{"compound": "homolytic cleavage of the In–I bond in gaseous InI", "method": "ωB97M-V//ωB97X-D3(BJ)", "remark": "not checked against measurements", "BDE at 0 K [eV]": 3.11}
{"compound": "zinc-blende SiC", "system": "platinum incorporated on the carbon sublattice (Pt(C)), q = +2, defect density 1×10²⁰ cm⁻³, without phonon-carrier scattering", "method": "PBEsol (partly with r2SCAN force constants) + T-matrix and Boltzmann transport", "remark": "the same calculation in r2SCAN missed its lab check on dopants that give free carriers; the defect's scattering is probably a little low; from a small supercell, whose images affect the defect strongly", "lattice thermal conductivity suppression (1 − κL/κL,0) at 300 K [%]": 67, "added lattice thermal resistivity Δ(1/κL) at 300 K [m K/kW]": 4.2}
{"compound": "the gas-phase dissociative electron attachment e⁻ + MoCpH(CO)3 → MoCp(CO)3 + H⁻", "method": "ωB97M-V//ωB97X-D3(BJ)", "remark": "not checked against measurements", "thermochemical threshold Eth(0 K) [eV]": 2.08}
{"compound": "gas-phase dissociative ionization e⁻ + Ga(C5Me5)Me2 → GaMe2⁺ + C5Me5 + 2 e⁻", "method": "r2SCAN-D4//ωB97X-D3(BJ)", "remark": "not checked against measurements", "thermochemical threshold Eth(0 K) [eV]": 8.51}
{"compound": "a shorted capacitor of tetragonal (P4mm) PbZr0.5Ti0.5O3 (001) between NiO2-ended LaNiO3(001) electrodes", "system": "17 cation planes thick, ending in PbO, ordered alloy, cubic perovskite LaNiO3 strained to fit the film, abrupt single-domain model", "method": "r2SCAN+rVV10", "remark": "not checked against measurements; the electrode is strained by up to 5.1%; carriers spilled into the film in r2SCAN+rVV10, so barriers and fields reflect a pinned band edge, not the interface", "zero-field out-of-plane polarisation of the structure at the centre of the film [μC cm⁻²]": 74.1}
{"compound": "the gas-phase dissociative electron attachment e⁻ + SiCl3(NH2) → SiCl2(NH2)⁻ + Cl", "method": "B2GP-PLYP-D3(BJ)//ωB97X-D3(BJ)", "remark": "not checked against measurements", "thermochemical threshold Eth(0 K) [eV]": 2.52}
{"compound": "clean tungsten (110) surface", "system": "reaction Mo(cht)(CO)3 → C10H7MoO3* + H* (by C-H scission; Mo(cht)(CO)3 = tricarbonyl(cycloheptatriene)molybdenum) at a full inhibitor layer of bis(dimethylamino)dimethylsilane (bound by SiMe2(NMe2)2 → SiC4H12N* + C2H6N*; 1.3 per nm²), 1.48 nm² supercell", "method": "rev-vdW-DF2//r2SCAN+rVV10", "remark": "not checked against measurements; the inhibitors move aside, over an unknown barrier", "energy of the adsorbed products relative to the separated reactants [eV]": -0.41}
{"compound": "adsorbed SiBrCl2 on Si-terminated C54-TiSi2(111)", "method": "optB88-vdW//rev-vdW-DF2", "remark": "the same calculation in rev-vdW-DF2 missed its lab check", "formation energy with HCl(g), SiH4(g), HBr(g) and H2(g) as reference species [eV]": -3.38}
{"compound": "adsorbate-free Cu(111)", "system": "N atom (bonded to 2 C and Si, and to Cu of the surface; one of 2 alike) of intact adsorbed SiMe2(NMe2)2, at a coverage of 1.14/nm²", "method": "RPBE ΔSCF on r2SCAN+rVV10 geometries", "remark": "not checked against measurements; the hole is probably overscreened in this small cell", "chemical shift of the nitrogen 1s binding energy relative to N with 2 C and one Si as neighbours in bis(dimethylamino)dimethylsilane vapour, with the surface's pre-adsorption work function added [eV]": 0.43}
{"compound": "near-interface Si dangling bond backed by three O, SiO2 on Si0.75Ge0.25(110) strained to Si", "system": "4.3 Å into the amorphous SiO2 from interface 2, total charge 0, reaction: Si• + H2O → Si-OH + H", "method": "HSE06 + transition-state theory with a kT/h prefactor", "remark": "one path at one site in one model; an end point may not be fully relaxed; not checked against measurements", "log10(k_forward [s⁻¹]), ZPE included, at 125 °C": 9.9, "log10(k_forward [s⁻¹]), ZPE included, at 400 °C": 11.4, "log10 of the backward rate constant in s⁻¹, including ZPE correction, at 125 °C": -0.9, "log10 of the backward rate constant in s⁻¹, including ZPE correction, at 400 °C": 5.0}
{"compound": "RhCl3* + SiCl3* → RhCl2* + SiCl4* on Si-terminated RhSi(011) (MnP-type, b < a < c)", "method": "harmonic transition-state theory on rev-vdW-DF2", "remark": "this method missed its lab check on barriers; further bonds break past the saddle", "common logarithm of the rate constant of the forward reaction in s⁻¹ per site, at 200 °C and unit coverages": 1.2, "common logarithm of the rate constant of the forward reaction in s⁻¹ per site, at 300 °C and unit coverages": 3.3, "common logarithm of the rate constant of the forward reaction in s⁻¹ per site, at 400 °C and unit coverages": 4.7, "lg(k_rev/s⁻¹) at 300 °C, site-normalised, unit coverages": 7.6}
{"compound": "aqueous cleavage of the Si-N bond of Si(NHSiH3)2F-NHSiH3 (a cluster model of silicon nitride) by water (helped by NH4⁺)", "system": "extra explicit waters: 3, etchant: 1 M, mechanism: associative", "method": "PBE0-D3(BJ)/SMD//B3LYP-D4", "remark": "this method missed its lab check", "ΔGRC relative to isolated reactants (T = 25 °C) [kJ mol⁻¹]": 25.9, "G_rel of the 1st TS (forming Si–O bond, 25 °C, zero at separated reactants) [kJ mol⁻¹]": 59.2, "Gibbs free energy of the first intermediate (adduct) relative to the separated reactants at 25 °C [kJ mol⁻¹]": 46.5, "ΔG of the second intermediate vs. separated reactants (adduct, 25 °C) [kJ mol⁻¹]": 70.2, "relative Gibbs energy of intermediate 3 (adduct, 25 °C, separated reactants = 0) [kJ mol⁻¹]": 69.2, "Gibbs free energy change from the separated reactants to the fourth intermediate (an adduct) at 25 °C [kJ mol⁻¹]": 19.9}